Computed values

## V8Al in Immm, orthorhombic
SevenNet-0 (machine-learned potential) results
elastic stiffness c44: 4.28 GPa
polycrystalline Poisson's ratio ν (Hill average): 0.449

## ScInN2 in P3m1
SevenNet-l3i5 (machine-learned potential) results
elastic stiffness c44: 59.11 GPa
polycrystalline Poisson's ratio ν (Hill average): 0.344
polycrystalline longitudinal elastic wave velocity v_l: 5.306 km s⁻¹
S-wave velocity of the polycrystalline material: 2.591 km s⁻¹
Debye temperature from elastic wave velocities: 351.4 K

## WCu5 in P-62m
PET-OMat-S (machine-learned potential) results
elastic stiffness c44: 42.29 GPa
polycrystalline Poisson's ratio ν (Hill average): 0.349
polycrystalline longitudinal elastic wave velocity v_l: 4.571 km s⁻¹
S-wave velocity of the polycrystalline material: 2.202 km s⁻¹
Debye temperature from elastic wave velocities: 316.6 K

## CuMnS2 in P6_3/mmc, hexagonal
MACE-MPA-0 (machine-learned potential) results
elastic stiffness c44: 21.16 GPa
polycrystalline Poisson's ratio ν (Hill average): 0.288
polycrystalline longitudinal elastic wave velocity v_l: 4.815 km s⁻¹
S-wave velocity of the polycrystalline material: 2.626 km s⁻¹
Debye temperature from elastic wave velocities: 341.4 K